Computed values

- MnAu4Al2 intermetallic (I4/mmm), neutral vacancy on the Mn sublattice (V_Mn), calculated in a cell of 28 atoms: PBEsol (remark: doubtful) M_tot per cell 3.869 μ_B
- YAuO (P4/nmm), (100) surface, 5.7 Å film: PBEsol valence band maximum below the vacuum level 3.63 eV
- TiS2 (I4/m): GFN1-xTB (tight binding) computed max. energy gap near EF 0.409 eV, computed energy gap between occupied and unoccupied states 0.409 eV; vs expt.: TiS2 (C6, P-3m1): optical gap = 0.7 eV (298 K, Ti1+xS2, x near 0)
- Ta2RuAl3 intermetallic (P63/mmc), (10-10)-oriented surface, thickness t = 4.4 Å: PBEsol surface energy σ 2.15 J/m^2
- Ag2GeTe3 (Cc): SevenNet-0 (machine-learned potential) heat of formation -0.11 eV per atom
- stibnite Sb2S3 (Pnma), B substituting for Sb (3-fold site), 1 in 24: SevenNet-0 (machine-learned potential) (remark: doubtful: it includes the strain energy of another functional's geometry) substitution energy 0.07 eV
- cadmium mercury zinc telluride (Cd3HgZn2Te6) (P3m1), neutral interstitial Cu (Cu_i), 36-atom supercell, referenced to the pure elements: PBEsol (remark: doubtful) formation energy E_f 1.71 eV
- francium gold bromide (Fr5AuBr4) (I4/mmm), (100)-oriented surface, thickness t = 5.2 Å: HISS valence band maximum below the vacuum level 4.79 eV
- TiGeN2O (Cc), (010)-oriented surface, thickness t = 6.0 Å: AM05 (remark: doubtful: it includes the strain energy of another functional's geometry) surface energy σ 1.36 J/m^2
- magnesium tungsten oxide (Mg3WO6) (P21/c), Ta-on-W substitution (Ta_W), 1/4 substitution: PBEsol (remark: doubtful: the moment doesn't fit the electron count, so bands are partly filled on this k-mesh) M_tot per cell 0.688 μ_B, highest spin magnetic moment among all atomic sites 0.113 μ_B
- nickel silicide (Ni4Si) (I4/m), (110)-oriented surface, thickness t = 3.8 Å: r2SCAN average nearest-neighbour interatomic distance 2.305 Å, extent of the slab's atomic coordinates along the surface normal 2.647 Å, smallest interatomic separation 2.297 Å
- In2Cs2As2O (C2/m), (010)-oriented surface, thickness t = 10.8 Å: r2SCAN conduction band minimum below the vacuum level 2.78 eV